Computed values

ferroelectric o-phase (Pca21) Hf0.5Zr0.5O2 (111) layer between two grounded Ru (0001) contacts, 6 cation planes thick, ordered alloy, hcp Ru strained to fit the film, abrupt single-domain model, polarization counted from cubic fluorite, with La in place of all the outermost cations and 1/2 O removed for each outermost cation at its top interface, polarized away from the top interface by RPBE on r²SCAN+rVV10 geometries (remark: not checked against measurements) -> E⊥ in the film (normal to the film plane, negative if opposing P) -3.3 MV/cm
w-Al0.67Sc0.33N(0001) capacitor (Al(111) electrodes, shorted, V = 0), 8 cation planes thick, ordered alloy with zigzag chains of the rarer cation, fcc Al strained to fit the film, abrupt single-domain model, with 2/3 N added for each outermost cation at its top interface, polarized away from the top interface by RPBE on r²SCAN+rVV10 geometries (remark: not checked against measurements; an electrode reconstructed) -> E⊥ in the film (normal to the film plane, negative if opposing P) 0.4 MV/cm
a shorted capacitor of polar (Pca21) Hf0.5Zr0.5O2 (001) between Si-ended WSi2(001) electrodes, 8 cation planes thick, ordered alloy, tetragonal WSi2 strained to fit the film, abrupt single-domain model, polarization counted from cubic fluorite by TASK on r²SCAN+rVV10 geometries (remark: not checked against measurements) -> E⊥ in the film (normal to the film plane, negative if opposing P) 4.1 MV/cm
Pd(001)/P4mm-KNbO3(001)/Pd(001) junction in short circuit, 17 cation planes thick, ending in NbO2, fcc Pd strained to fit the film, abrupt single-domain model by r²SCAN+rVV10 (remark: not checked against measurements; sensitive to the k-mesh; carriers spilled into the film in r2SCAN+rVV10, so barriers and fields reflect a pinned band edge, not the interface) -> E⊥ in the film (normal to the film plane, negative if opposing P) -1.2 MV/cm
a shorted capacitor of wurtzite Al0.67Sc0.33N (0001) between N-ended TiN(111) electrodes, 8 cation planes thick, ordered alloy with zigzag chains of the rarer cation, rock-salt TiN strained to fit the film, abrupt single-domain model by RPBE on r²SCAN+rVV10 geometries (remark: not checked against measurements; the electrode is strained by up to 5.6%) -> E⊥ in the film (normal to the film plane, negative if opposing P) 0.0 MV/cm
ferroelectric o-phase (Pca21) Hf0.5Zr0.5O2 (001) layer between two grounded W (110) contacts, 8 cation planes thick, ordered alloy, bcc W strained to fit the film, abrupt single-domain model, polarization counted from cubic fluorite by TASK on r²SCAN+rVV10 geometries (remark: not checked against measurements) -> E⊥ in the film (normal to the film plane, negative if opposing P) 1.8 MV/cm
a shorted capacitor of tetragonal (P4mm) BaTiO3 (001) between TiC(001) electrodes, 17 cation planes thick, ending in BaO, rock-salt TiC strained to fit the film, abrupt single-domain model by TASK on r²SCAN+rVV10 geometries (remark: not checked against measurements; the electrode is strained by up to 8.2%; carriers spilled into the film in r2SCAN+rVV10, so barriers and fields reflect a pinned band edge, not the interface) -> E⊥ in the film (normal to the film plane, negative if opposing P) 1.0 MV/cm
shorted thin-film capacitor of wurtzite-structured Al0.75Sc0.25N(0001) with Ta-terminated TaN(111) as top and bottom electrodes, 8 cation planes thick, ordered alloy with zigzag chains of the rarer cation, rock-salt TaN strained to fit the film, abrupt single-domain model by LDA on r²SCAN+rVV10 geometries (remark: not checked against measurements; an electrode reconstructed) -> E⊥ in the film (normal to the film plane, negative if opposing P) 1.1 MV/cm
metal-ferroelectric-metal stack of (111)-oriented Pca2_1 HfO2 and Ir(111) electrodes at zero bias, 6 cation planes thick, fcc Ir strained to fit the film, abrupt single-domain model, polarization counted from cubic fluorite by LDA on r²SCAN+rVV10 geometries (remark: not checked against measurements) -> E⊥ in the film (normal to the film plane, negative if opposing P) 0.9 MV/cm
ferroelectric o-phase (Pca21) Hf0.5Zr0.5O2 (001) layer between two grounded Mo (110) contacts, 8 cation planes thick, ordered alloy, bcc Mo strained to fit the film, abrupt single-domain model, polarization counted from cubic fluorite, with W in place of all the outermost cations and 1 O added for each outermost cation at its top interface, polarized toward the top interface by r²SCAN+rVV10 (remark: not checked against measurements) -> E⊥ in the film (normal to the film plane, negative if opposing P) -1.5 MV/cm
a shorted capacitor of wurtzite Zn0.67Mg0.33O (0001) between Ta-ended TaN(111) electrodes, 8 cation planes thick, ordered alloy with zigzag chains of the rarer cation, rock-salt TaN strained to fit the film, single domain by RPBE on r²SCAN+rVV10 geometries (remark: not checked against measurements; an interface reacted; carriers spilled into the film in r2SCAN+rVV10, so barriers and fields reflect a pinned band edge, not the interface) -> E⊥ in the film (normal to the film plane, negative if opposing P) -2.4 MV/cm
slab of hexagonal wurtzite Al0.67Sc0.33N(0001) in contact on both sides with the (0001) surface of short-circuited zirconium electrodes, 8 cation planes thick, ordered alloy with zigzag chains of the rarer cation, hcp Zr strained to fit the film, single domain by r²SCAN+rVV10 (remark: not checked against measurements; an interface reacted) -> E⊥ in the film (normal to the film plane, negative if opposing P) 0.2 MV/cm
ferroelectric o-phase (Pca21) Hf0.5Zr0.5O2 (001) layer between two grounded Pd (111) contacts, 8 cation planes thick, ordered alloy, fcc Pd strained to fit the film, abrupt single-domain model, polarization counted from cubic fluorite by PBEsol on r²SCAN+rVV10 geometries (remark: not checked against measurements; the electrode is strained by up to 5.4%) -> E⊥ in the film (normal to the film plane, negative if opposing P) 1.7 MV/cm
a shorted capacitor of wurtzite AlN (0001) between Re(0001) electrodes, 8 cation planes thick, hcp Re strained to fit the film, abrupt single-domain model by LDA on r²SCAN+rVV10 geometries (remark: not checked against measurements) -> E⊥ in the film (normal to the film plane, negative if opposing P) 1.4 MV/cm
V(001)/P4mm-KNbO3(001)/V(001) junction in short circuit, 17 cation planes thick, ending in NbO2, bcc V strained to fit the film, abrupt single-domain model by PBEsol on r²SCAN+rVV10 geometries (remark: not checked against measurements; the electrode is strained by up to 5.8%; sensitive to spin; carriers spilled into the film in r2SCAN+rVV10, so barriers and fields reflect a pinned band edge, not the interface) -> E⊥ in the film (normal to the film plane, negative if opposing P) -2.1 MV/cm
ferroelectric o-phase (Pca21) HfO2 (001) layer between two grounded Zr-terminated ZrN (111) contacts, 8 cation planes thick, rock-salt ZrN strained to fit the film, abrupt single-domain model, polarization counted from cubic fluorite by r²SCAN+rVV10 (remark: not checked against measurements; the electrode is strained by up to 6.9%) -> E⊥ in the film (normal to the film plane, negative if opposing P) -3.1 MV/cm
FE PbTiO3 (tetragonal, P4mm, (001) orientation) contacted on both sides by TiN(001) electrodes shorted together, 16 cation planes thick, ending in TiO2 below and PbO above, rock-salt TiN strained to fit the film, abrupt single-domain model, polarized toward the top interface by r²SCAN+rVV10 (remark: not checked against measurements; the electrode is strained by up to 8.1%; sensitive to the k-mesh; carriers spilled into the film in r2SCAN+rVV10, so barriers and fields reflect a pinned band edge, not the interface) -> E⊥ in the film (normal to the film plane, negative if opposing P) -0.5 MV/cm
tetragonal PbZr0.5Ti0.5O3(001) film (space group P4mm) between two short-circuited RuO2-terminated SrRuO3(001) electrodes, 17 cation planes thick, ending in PbO, ordered alloy, cubic perovskite SrRuO3 strained to fit the film, abrupt single-domain model by r²SCAN+rVV10 (remark: not checked against measurements; sensitive to spin) -> E⊥ in the film (normal to the film plane, negative if opposing P) -3.4 MV/cm
ferroelectric o-phase (Pca21) Hf0.5Zr0.5O2 (001) layer between two grounded O-terminated RuO2 (100) contacts, 8 cation planes thick, ordered alloy, rutile RuO2 strained to fit the film, abrupt single-domain model, polarization counted from cubic fluorite by TASK on r²SCAN+rVV10 geometries (remark: not checked against measurements; sensitive to spin; the film became distorted at an interface) -> E⊥ in the film (normal to the film plane, negative if opposing P) -9.9 MV/cm
Ag(001)/P4mm-KNbO3(001)/Ag(001) junction in short circuit, 16 cation planes thick, ending in NbO2 below and KO above, fcc Ag strained to fit the film, abrupt single-domain model, polarized toward the top interface by PBEsol on r²SCAN+rVV10 geometries (remark: not checked against measurements; sensitive to the k-mesh; carriers spilled into the film in r2SCAN+rVV10, so barriers and fields reflect a pinned band edge, not the interface) -> E⊥ in the film (normal to the film plane, negative if opposing P) 3.8 MV/cm
Ir(001)/P4mm-PbTiO3(001)/Ir(001) junction in short circuit, 17 cation planes thick, ending in TiO2, fcc Ir strained to fit the film, abrupt single-domain model by r²SCAN+rVV10 (remark: not checked against measurements; carriers spilled into the film in r2SCAN+rVV10, so barriers and fields reflect a pinned band edge, not the interface) -> E⊥ in the film (normal to the film plane, negative if opposing P) -2.7 MV/cm
Pt(001)/P4mm-PbTiO3(001)/Pt(001) junction in short circuit, 17 cation planes thick, ending in PbO, fcc Pt strained to fit the film, single domain, with Ba in place of all the outermost cations at its top interface, polarized away from the top interface by r²SCAN+rVV10 (remark: not checked against measurements; an interface reacted) -> E⊥ in the film (normal to the film plane, negative if opposing P) -1.9 MV/cm
a shorted capacitor of wurtzite AlN (0001) between W(111) electrodes, 8 cation planes thick, bcc W strained to fit the film, abrupt single-domain model by LDA on r²SCAN+rVV10 geometries (remark: not checked against measurements) -> E⊥ in the film (normal to the film plane, negative if opposing P) -1.2 MV/cm
shorted thin-film capacitor of wurtzite-structured AlN(0001) with Ti-terminated TiN(111) as top and bottom electrodes, 12 cation planes thick, rock-salt TiN strained to fit the film, abrupt single-domain model by RPBE on r²SCAN+rVV10 geometries (remark: not checked against measurements; sensitive to spin) -> E⊥ in the film (normal to the film plane, negative if opposing P) 1.2 MV/cm